Computed values

compound & symmetry & functional & remark & ratio of bulk to shear moduli (K/G) & v$_{l}$ [km/s] & sound velocity v$_{T}$ (shear mode) [km/s] & Debye sound velocity v$_{D}$ [km/s] & Debye temperature θ$_{D}$ [K] & minimum lattice thermal conductivity [W m-1 K-1] \\
\hline
Sc$_{2}$Fe$_{3}$Ge$_{4}$ & Fmmm, No. 69 & r2SCAN meta-GGA & metallic, and in good metals electrons carry most of the heat & 1.48 & 5.52 & 3.30 & 3.65 & 435 & 1.1 \\
Ba$_{3}$AgAl & P2$_{1}$/m, No. 11 & r2SCAN meta-GGA & metallic, and in good metals electrons carry most of the heat & 2.34 & 2.48 & 1.29 & 1.45 & 124 & 0.23 \\
LaMgNi$_{2}$Zn$_{2}$ & P$\bar{3}$m1, No. 164 & r2SCAN meta-GGA & metallic, and in good metals electrons carry most of the heat & 2.44 & 4.51 & 2.32 & 2.60 & 297 & 0.75 \\
BaSr$_{2}$Au$_{6}$ & P6/mmm, No. 191 & r2SCAN meta-GGA & metallic, and in good metals electrons carry most of the heat & 3.09 & 2.75 & 1.31 & 1.47 & 147 & 0.34 \\
AuTi$_{5}$N$_{4}$ & R$\bar{3}$m, No. 166 & r2SCAN meta-GGA & metallic, and in good metals electrons carry most of the heat & 1.90 & 7.41 & 4.12 & 4.59 & 613 & 1.8 \\
Mg$_{3}$AuZn$_{2}$ & Cmmm, No. 65 & r2SCAN meta-GGA & metallic, and in good metals electrons carry most of the heat & 2.60 & 3.99 & 2.01 & 2.26 & 259 & 0.67 \\
ν-samarium borate & - & r2SCAN meta-GGA & - & 1.85 & 5.00 & 2.80 & 3.12 & 408 & 1.1 \\
Ni3RuSi2 & Pmc21 & r2SCAN meta-GGA & metallic, and in good metals electrons carry most of the heat & 2.75 & 6.56 & 3.25 & 3.65 & 482 & 1.4 \\
MgCr$_{3}$(SO$_{4}$)$_{6}$ & R3, No. 146 & r2SCAN+U & - & 1.31 & 6.15 & 3.78 & 4.17 & 535 & 1.4 \\
NiCuAl & Cmcm & r2SCAN meta-GGA & metallic, and in good metals electrons carry most of the heat & 2.62 & 6.02 & 3.03 & 3.40 & 446 & 1.3 \\
silver(II) hexafluoroantimonate (AgSb$_{2}$F$_{12}$) & P$\bar{1}$, No. 2 & r2SCAN+rVV10 & - & 2.29 & 2.85 & 1.50 & 1.68 & 209 & 0.57 \\
HfZrRh$_{2}$Sb$_{2}$ & R3m, No. 160 & r2SCAN meta-GGA & - & 2.17 & 5.04 & 2.69 & 3.01 & 326 & 0.77 \\
BiTh$_{2}$N$_{2}$ & I4/mmm, No. 139 & r2SCAN meta-GGA & metallic, and in good metals electrons carry most of the heat & 1.98 & 3.53 & 1.94 & 2.16 & 225 & 0.50 \\
La$_{2}$IrIn & Cmcm, No. 63 & r2SCAN meta-GGA & metallic, and in good metals electrons carry most of the heat & 2.48 & 3.20 & 1.64 & 1.84 & 178 & 0.38 \\
hafnium tetrachloride (HfCl$_{4}$) & P2/c, No. 13 & r2SCAN+rVV10 & - & 1.64 & 2.50 & 1.45 & 1.61 & 160 & 0.34 \\
Sr$_{3}$Cr$_{2}$O$_{6}$ & I4/mmm, No. 139 & r2SCAN+U & - & 1.80 & 6.54 & 3.70 & 4.11 & 512 & 1.4 \\